Simulation summary

- free pair of neutral argon and lutetium atoms, zero of energy at infinitely separated atoms, lowest electronic state obtained: scalar-relativistic r²SCAN (remark: not checked against measurements) interaction potential at an internuclear distance of 0.3 Å 7448.3 eV, interaction potential at an internuclear distance of 0.35 Å 4967.8 eV, interaction potential at an internuclear distance of 0.4 Å 3434.5 eV, interaction potential at an internuclear distance of 0.45 Å 2414.7 eV, interaction potential at an internuclear distance of 0.5 Å 1723.3 eV, interaction potential at an internuclear distance of 0.6 Å 937.6 eV
- free pair of neutral phosphorus and platinum atoms, zero of energy at infinitely separated atoms, lowest electronic state obtained: scalar-relativistic MP2 (remark: not checked against measurements; lacks spin-orbit coupling, which matters here) interaction potential at an internuclear distance of 1 Å 124.0 eV, interaction potential at an internuclear distance of 1.1 Å 75.34 eV, interaction potential at an internuclear distance of 1.2 Å 44.93 eV, interaction potential at an internuclear distance of 1.3 Å 25.77 eV, interaction potential at an internuclear distance of 1.4 Å 13.63 eV, interaction potential at an internuclear distance of 1.5 Å 5.920 eV
- free pair of neutral cobalt and krypton atoms, zero of energy at infinitely separated atoms, lowest electronic state obtained: scalar-relativistic r²SCAN (remark: not checked against measurements; r2SCAN's free Co atom has a configuration that isn't the lowest in CCSD(T)) interaction potential at an internuclear distance of 0.9 Å 175.9 eV, interaction potential at an internuclear distance of 1 Å 108.0 eV, interaction potential at an internuclear distance of 1.1 Å 67.99 eV, interaction potential at an internuclear distance of 1.2 Å 43.61 eV, interaction potential at an internuclear distance of 1.3 Å 28.30 eV, interaction potential at an internuclear distance of 1.4 Å 18.18 eV
- free pair of neutral potassium and bromine atoms, zero of energy at infinitely separated atoms, lowest electronic state obtained: scalar-relativistic MP2 (remark: not checked against measurements) interaction potential at an internuclear distance of 0.9 Å 191.8 eV, interaction potential at an internuclear distance of 1 Å 128.7 eV, interaction potential at an internuclear distance of 1.1 Å 86.31 eV, interaction potential at an internuclear distance of 1.2 Å 58.24 eV, interaction potential at an internuclear distance of 1.3 Å 40.53 eV, interaction potential at an internuclear distance of 1.4 Å 29.24 eV
- free pair of neutral sulfur and gold atoms, zero of energy at infinitely separated atoms, lowest electronic state obtained: scalar-relativistic PBE0 (remark: not checked against measurements) interaction potential at an internuclear distance of 0.7 Å 589.8 eV, interaction potential at an internuclear distance of 0.8 Å 357.0 eV, interaction potential at an internuclear distance of 0.9 Å 217.2 eV, interaction potential at an internuclear distance of 1 Å 133.3 eV, interaction potential at an internuclear distance of 1.1 Å 82.48 eV, interaction potential at an internuclear distance of 1.2 Å 51.24 eV
- free pair of neutral sulfur and zirconium atoms, zero of energy at infinitely separated atoms, lowest electronic state obtained: scalar-relativistic Hartree-Fock (remark: not checked against measurements) interaction potential at an internuclear distance of 1.8 Å 0.270 eV, interaction potential at an internuclear distance of 2 Å -2.625 eV
- free pair of neutral nickel and tantalum atoms, zero of energy at infinitely separated atoms, lowest electronic state obtained: scalar-relativistic Hartree-Fock (remark: not checked against measurements) interaction potential at an internuclear distance of 0.35 Å 7309.8 eV, interaction potential at an internuclear distance of 0.4 Å 4915.9 eV, interaction potential at an internuclear distance of 0.45 Å 3418.8 eV, interaction potential at an internuclear distance of 0.5 Å 2445.0 eV, interaction potential at an internuclear distance of 0.6 Å 1309.1 eV, interaction potential at an internuclear distance of 0.7 Å 708.6 eV
- free pair of neutral selenium and tin atoms, zero of energy at infinitely separated atoms, lowest electronic state obtained: scalar-relativistic CCSD(T) (remark: not checked against measurements) interaction potential at an internuclear distance of 2 Å -2.828 eV, interaction potential at an internuclear distance of 2.2 Å -4.310 eV
- free pair of neutral oxygen and manganese atoms, zero of energy at infinitely separated atoms, lowest electronic state obtained: scalar-relativistic PBE0 (remark: not checked against measurements) interaction potential at an internuclear distance of 0.4 Å 831.7 eV, interaction potential at an internuclear distance of 0.45 Å 596.8 eV, interaction potential at an internuclear distance of 0.5 Å 423.3 eV, interaction potential at an internuclear distance of 0.6 Å 214.9 eV, interaction potential at an internuclear distance of 0.7 Å 113.7 eV, interaction potential at an internuclear distance of 0.8 Å 62.66 eV
- an isolated pair of neutral Be and Te atoms, lowest electronic state found, relative to the separate atoms: scalar-relativistic MP2 (remark: not checked against measurements) interaction potential at an internuclear distance of 0.125 Å 9498.8 eV, interaction potential at an internuclear distance of 0.15 Å 6937.7 eV, interaction potential at an internuclear distance of 0.2 Å 4101.0 eV, interaction potential at an internuclear distance of 0.25 Å 2590.4 eV, interaction potential at an internuclear distance of 0.3 Å 1710.1 eV, interaction potential at an internuclear distance of 0.35 Å 1180.7 eV
- free pair of neutral fluorine and iodine atoms, zero of energy at infinitely separated atoms, lowest electronic state obtained: scalar-relativistic Hartree-Fock (remark: not checked against measurements) interaction potential at an internuclear distance of 1.1 Å 45.59 eV, interaction potential at an internuclear distance of 1.2 Å 26.00 eV, interaction potential at an internuclear distance of 1.3 Å 14.22 eV, interaction potential at an internuclear distance of 1.4 Å 7.220 eV, interaction potential at an internuclear distance of 1.5 Å 3.143 eV, interaction potential at an internuclear distance of 1.6 Å 0.862 eV
- free pair of neutral titanium and rhodium atoms, zero of energy at infinitely separated atoms, lowest electronic state obtained: scalar-relativistic MP2 (remark: not checked against measurements) interaction potential at an internuclear distance of 0.3 Å 6744.1 eV, interaction potential at an internuclear distance of 0.35 Å 4512.6 eV, interaction potential at an internuclear distance of 0.4 Å 3148.9 eV, interaction potential at an internuclear distance of 0.45 Å 2265.9 eV, interaction potential at an internuclear distance of 0.5 Å 1668.8 eV, interaction potential at an internuclear distance of 0.6 Å 952.7 eV
- an isolated pair of neutral Zr and In atoms, lowest electronic state found, relative to the separate atoms: scalar-relativistic ωB97M-V (remark: not checked against measurements) interaction potential at an internuclear distance of 0.7 Å 975.2 eV, interaction potential at an internuclear distance of 0.8 Å 579.5 eV, interaction potential at an internuclear distance of 0.9 Å 354.1 eV, interaction potential at an internuclear distance of 1 Å 225.2 eV, interaction potential at an internuclear distance of 1.1 Å 148.0 eV, interaction potential at an internuclear distance of 1.2 Å 99.43 eV
- an isolated pair of neutral Mo and Cs atoms, lowest electronic state found, relative to the separate atoms: scalar-relativistic r²SCAN (remark: not checked against measurements) interaction potential at an internuclear distance of 0.35 Å 8729.3 eV, interaction potential at an internuclear distance of 0.4 Å 6013.8 eV, interaction potential at an internuclear distance of 0.45 Å 4335.9 eV, interaction potential at an internuclear distance of 0.5 Å 3224.2 eV, interaction potential at an internuclear distance of 0.6 Å 1848.2 eV, interaction potential at an internuclear distance of 0.7 Å 1073.1 eV
- Sb + Sb system (two neutral atoms in free space), zero of energy at infinitely separated atoms, lowest electronic state obtained: scalar-relativistic MP2 (remark: not checked against measurements) interaction potential at an internuclear distance of 0.9 Å 479.3 eV, interaction potential at an internuclear distance of 1 Å 303.3 eV, interaction potential at an internuclear distance of 1.1 Å 193.1 eV, interaction potential at an internuclear distance of 1.2 Å 124.5 eV, interaction potential at an internuclear distance of 1.3 Å 81.36 eV, interaction potential at an internuclear distance of 1.4 Å 53.58 eV
- free pair of neutral bromine and mercury atoms, zero of energy at infinitely separated atoms, lowest electronic state obtained: scalar-relativistic MP2 (remark: not checked against measurements) interaction potential at an internuclear distance of 1.8 Å 6.197 eV, interaction potential at an internuclear distance of 2 Å 1.718 eV, interaction potential at an internuclear distance of 2.2 Å -0.045 eV, interaction potential at an internuclear distance of 2.4 Å -0.577 eV
- free pair of neutral cobalt and antimony atoms, zero of energy at infinitely separated atoms, lowest electronic state obtained: scalar-relativistic MP2 (remark: not checked against measurements) interaction potential at an internuclear distance of 2.2 Å -1.335 eV
- free pair of neutral helium and argon atoms, zero of energy at infinitely separated atoms, lowest electronic state obtained: scalar-relativistic PBE0 (remark: the same calculation in r2SCAN missed its lab check on noble gases' repulsion below 80 eV) interaction potential at an internuclear distance of 0.25 Å 622.6 eV, interaction potential at an internuclear distance of 0.3 Å 439.8 eV, interaction potential at an internuclear distance of 0.35 Å 317.2 eV, interaction potential at an internuclear distance of 0.4 Å 231.9 eV, interaction potential at an internuclear distance of 0.45 Å 171.8 eV, interaction potential at an internuclear distance of 0.5 Å 129.2 eV
- free pair of neutral tellurium and bismuth atoms, zero of energy at infinitely separated atoms, lowest electronic state obtained: scalar-relativistic ωB97M-V (remark: not checked against measurements; lacks spin-orbit coupling, which matters here) interaction potential at an internuclear distance of 1.2 Å 161.9 eV, interaction potential at an internuclear distance of 1.3 Å 107.3 eV, interaction potential at an internuclear distance of 1.4 Å 71.78 eV, interaction potential at an internuclear distance of 1.5 Å 48.16 eV, interaction potential at an internuclear distance of 1.6 Å 32.07 eV, interaction potential at an internuclear distance of 1.8 Å 13.17 eV
- free pair of neutral magnesium and cobalt atoms, zero of energy at infinitely separated atoms, lowest electronic state obtained: scalar-relativistic MP2 (remark: not checked against measurements) interaction potential at an internuclear distance of 0.45 Å 876.1 eV, interaction potential at an internuclear distance of 0.5 Å 642.1 eV, interaction potential at an internuclear distance of 0.6 Å 368.6 eV, interaction potential at an internuclear distance of 0.7 Å 226.5 eV, interaction potential at an internuclear distance of 0.8 Å 140.4 eV, interaction potential at an internuclear distance of 0.9 Å 85.34 eV
- free pair of neutral titanium and tellurium atoms, zero of energy at infinitely separated atoms, lowest electronic state obtained: scalar-relativistic Hartree-Fock (remark: not checked against measurements) interaction potential at an internuclear distance of 0.25 Å 11617.4 eV, interaction potential at an internuclear distance of 0.3 Å 7480.4 eV, interaction potential at an internuclear distance of 0.35 Å 5050.4 eV, interaction potential at an internuclear distance of 0.4 Å 3548.5 eV, interaction potential at an internuclear distance of 0.45 Å 2582.4 eV, interaction potential at an internuclear distance of 0.5 Å 1923.0 eV
- free pair of neutral lithium and hafnium atoms, zero of energy at infinitely separated atoms, lowest electronic state obtained: scalar-relativistic Hartree-Fock (remark: not checked against measurements; lacks spin-orbit coupling, which matters here) interaction potential at an internuclear distance of 2.2 Å 0.654 eV, interaction potential at an internuclear distance of 2.4 Å 0.307 eV
- an isolated pair of neutral C and Zn atoms, lowest electronic state found, relative to the separate atoms: scalar-relativistic r²SCAN (remark: not checked against measurements) interaction potential at an internuclear distance of 0.125 Å 8704.0 eV, interaction potential at an internuclear distance of 0.15 Å 6293.4 eV, interaction potential at an internuclear distance of 0.2 Å 3565.7 eV, interaction potential at an internuclear distance of 0.25 Å 2201.3 eV, interaction potential at an internuclear distance of 0.3 Å 1460.4 eV, interaction potential at an internuclear distance of 0.35 Å 1022.0 eV
- free pair of neutral ruthenium and tungsten atoms, zero of energy at infinitely separated atoms, lowest electronic state obtained: scalar-relativistic PBE0 (remark: not checked against measurements) interaction potential at an internuclear distance of 0.35 Å 10804.1 eV, interaction potential at an internuclear distance of 0.4 Å 7389.6 eV, interaction potential at an internuclear distance of 0.45 Å 5138.2 eV, interaction potential at an internuclear distance of 0.5 Å 3613.8 eV, interaction potential at an internuclear distance of 0.6 Å 1924.5 eV, interaction potential at an internuclear distance of 0.7 Å 1095.1 eV
- an isolated pair of neutral S and Kr atoms, lowest electronic state found, relative to the separate atoms: scalar-relativistic Hartree-Fock (remark: not checked against measurements) interaction potential at an internuclear distance of 1.8 Å 5.447 eV, interaction potential at an internuclear distance of 2 Å 3.327 eV, interaction potential at an internuclear distance of 2.2 Å 2.535 eV, interaction potential at an internuclear distance of 2.4 Å 1.683 eV, interaction potential at an internuclear distance of 2.6 Å 0.952 eV, interaction potential at an internuclear distance of 2.8 Å 0.532 eV
- an isolated pair of neutral Se atoms, lowest electronic state found, relative to the separate atoms: scalar-relativistic CCSD(T) (remark: not checked against measurements) interaction potential at an internuclear distance of 1.3 Å 35.33 eV, interaction potential at an internuclear distance of 1.4 Å 21.39 eV, interaction potential at an internuclear distance of 1.5 Å 12.03 eV, interaction potential at an internuclear distance of 1.6 Å 5.842 eV, interaction potential at an internuclear distance of 1.8 Å -0.666 eV, interaction potential at an internuclear distance of 2 Å -2.952 eV
- free pair of neutral phosphorus and palladium atoms, zero of energy at infinitely separated atoms, lowest electronic state obtained: scalar-relativistic LDA (remark: not checked against measurements) interaction potential at an internuclear distance of 0.6 Å 722.2 eV, interaction potential at an internuclear distance of 0.7 Å 438.6 eV, interaction potential at an internuclear distance of 0.8 Å 271.4 eV, interaction potential at an internuclear distance of 0.9 Å 163.0 eV, interaction potential at an internuclear distance of 1 Å 97.02 eV, interaction potential at an internuclear distance of 1.1 Å 57.83 eV
- free pair of neutral ruthenium and lanthanum atoms, zero of energy at infinitely separated atoms, lowest electronic state obtained: scalar-relativistic r²SCAN (remark: not checked against measurements; r2SCAN's free La atom has a configuration that isn't the lowest in CCSD(T)) interaction potential at an internuclear distance of 1.8 Å -3.276 eV, interaction potential at an internuclear distance of 2 Å -5.507 eV
- an isolated pair of neutral Al and In atoms, lowest electronic state found, relative to the separate atoms: scalar-relativistic r²SCAN (remark: not checked against measurements) interaction potential at an internuclear distance of 0.2 Å 11310.9 eV, interaction potential at an internuclear distance of 0.25 Å 6958.2 eV, interaction potential at an internuclear distance of 0.3 Å 4614.2 eV, interaction potential at an internuclear distance of 0.35 Å 3216.8 eV, interaction potential at an internuclear distance of 0.4 Å 2276.1 eV, interaction potential at an internuclear distance of 0.45 Å 1634.2 eV
- an isolated pair of neutral Ge and Xe atoms, lowest electronic state found, relative to the separate atoms: scalar-relativistic ωB97M-V (remark: not checked against measurements) interaction potential at an internuclear distance of 0.7 Å 838.5 eV, interaction potential at an internuclear distance of 0.8 Å 511.4 eV, interaction potential at an internuclear distance of 0.9 Å 316.3 eV, interaction potential at an internuclear distance of 1 Å 202.2 eV, interaction potential at an internuclear distance of 1.1 Å 134.1 eV, interaction potential at an internuclear distance of 1.2 Å 91.39 eV
- free pair of neutral magnesium and ruthenium atoms, zero of energy at infinitely separated atoms, lowest electronic state obtained: scalar-relativistic CCSD(T) (remark: not checked against measurements) interaction potential at an internuclear distance of 0.7 Å 346.9 eV, interaction potential at an internuclear distance of 0.8 Å 220.8 eV, interaction potential at an internuclear distance of 0.9 Å 142.1 eV, interaction potential at an internuclear distance of 1 Å 91.09 eV, interaction potential at an internuclear distance of 1.1 Å 58.06 eV, interaction potential at an internuclear distance of 1.2 Å 37.15 eV
- an isolated pair of neutral F and Ti atoms, lowest electronic state found, relative to the separate atoms: scalar-relativistic CCSD(T) (remark: not checked against measurements) interaction potential at an internuclear distance of 0.125 Å 9890.9 eV, interaction potential at an internuclear distance of 0.15 Å 7226.1 eV, interaction potential at an internuclear distance of 0.2 Å 4167.6 eV, interaction potential at an internuclear distance of 0.25 Å 2593.6 eV, interaction potential at an internuclear distance of 0.3 Å 1723.3 eV, interaction potential at an internuclear distance of 0.35 Å 1210.8 eV